Cu2O(100) with 5.6 bridging OH per nm² (a model of copper's native oxide), inhibitor layer of acetylacetone (enol) (bound by Hacac + OH* → C5H7O2* + H2O), 1.43 nm² cell, 0.7 molecules per nm² / r²SCAN+rVV10 / highest occupied level of the slab (relative to vacuum): -3.83 eV / lowest unoccupied level of the slab (relative to vacuum): -2.71 eV
initially unpassivated, dimerized silicon (100) in the buckled p(2×2) structure, after taking up 3.4 HBr per nm² by adsorption, 1.18 nm² supercell / r²SCAN+rVV10 (remark: this method missed its lab check on level shifts) / highest occupied level of the slab (relative to vacuum): -5.85 eV / lowest unoccupied level of the slab (relative to vacuum): -4.46 eV
Si0.5Ge0.5(100)-(2×1):H (one H per dimer atom), etch step (*Ge)(*GeH)(*Si)SiF + HF(g) + H2O(g) → (*GeH)(*Si)SiF2 + *GeH + H2O(g) (HF breaking the Si-Ge back bond, with H2O as the proton's relay), initial d(Si–F) = 1.61 Å, d(Si–Si) = 2.36 Å, d(Si–Ge) = 2.39 and 2.46 Å at the reacting Si, 2.39 Å bond cleaved, 1.22 nm² supercell / r²SCAN+rVV10 (remark: its k-points omit Γ, so the gap may be too wide; one random arrangement of the alloy) / highest occupied level of the slab (before the step, relative to vacuum): -5.23 eV / lowest unoccupied level of the slab (before the step, relative to vacuum): -3.60 eV / highest occupied level of the slab (after the step, with any gaseous product gone, relative to vacuum): -5.38 eV / lowest unoccupied level of the slab (after the step, with any gaseous product gone, relative to vacuum): -3.61 eV
unmodified (-111) face of monoclinic-phase HfO2, 1.31 nm² supercell / HSE06-D3(BJ)//r²SCAN+rVV10 / highest occupied level of the slab (relative to vacuum): -7.54 eV / lowest unoccupied level of the slab (relative to vacuum): -1.87 eV
bare α-quartz SiO2(0001), closed by siloxane bridges, etch step (*O)4Si + HF(g) + NH3(g) → (*O)3SiF + *OH + NH3(g) (HF breaking the Si-O back bond, with NH3 as the proton's relay), 1.44 nm² cell / r²SCAN+rVV10 (remark: one edge is a state of the slab's back) / highest occupied level of the slab (before the step, relative to vacuum): -8.78 eV / lowest unoccupied level of the slab (before the step, relative to vacuum): -2.26 eV
amorphous Al2O3 (7.2 F nm⁻²), 1.11 nm² supercell / HSE06-D3(BJ)//r²SCAN+rVV10 (remark: one patch of a glass that a learned potential made; the surface is metastable, as it has a lower form) / highest occupied level of the slab (relative to vacuum): -9.13 eV / lowest unoccupied level of the slab (relative to vacuum): -3.47 eV
4H-SiC(0001) surface with each topmost Si atom terminated by one H atom, etch step (*C)3SiH + Br(g) → (*C)3Si• + HBr(g) (Br• taking H), cell area 0.98 nm² / r²SCAN+rVV10 (remark: on the hexagonally stacked one of this polytype's two terraces) / highest occupied level of the slab (before the step, relative to vacuum): -6.13 eV / lowest unoccupied level of the slab (before the step, relative to vacuum): -3.29 eV / highest occupied level of the slab (after the step, with any gaseous product gone, relative to vacuum): -5.37 eV / lowest unoccupied level of the slab (after the step, with any gaseous product gone, relative to vacuum): -3.63 eV
β-Si3N4(0001) terminated with 6.0 NH2 and 6.0 NH per nm², at an adsorbed HCl coverage of 2.7 per nm², 1.50 nm² supercell / HSE06//r²SCAN+rVV10 / highest occupied level of the slab (relative to vacuum): -6.15 eV / lowest unoccupied level of the slab (relative to vacuum): -1.09 eV
F adsorbed on clean diamond C(100)-2×1 with unbuckled dimers, 2.0 atoms/nm², 1.01 nm² supercell / HSE06//r²SCAN+rVV10 (remark: r2SCAN+rVV10 missed its lab check on level shifts; r2SCAN+rVV10's magnetism here may be an artefact) / highest occupied level of the slab (relative to vacuum): -6.66 eV / lowest unoccupied level of the slab (relative to vacuum): -4.01 eV
initially clean anatase TiO2(101) after adsorption of 2.6 HF/nm², 1.16 nm² supercell / r²SCAN+rVV10 / highest occupied level of the slab (relative to vacuum): -7.78 eV / lowest unoccupied level of the slab (relative to vacuum): -5.03 eV
fluorinated bixbyite In2O3(111), with 3.4 bridging F per nm², 1.78 nm² supercell / HSE06//r²SCAN+rVV10 / highest occupied level of the slab (relative to vacuum): -7.94 eV / lowest unoccupied level of the slab (relative to vacuum): -5.20 eV
hydroxylated monoclinic ZrO2(-111), with 4.5 bridging OH per nm², inhibitor layer of ethanol (bound by EtOH + OH* → C2H5O* + H2O), 1.33 nm² cell, 0.8 molecules per nm² / r²SCAN+rVV10 / highest occupied level of the slab (relative to vacuum): -6.35 eV / lowest unoccupied level of the slab (relative to vacuum): -1.93 eV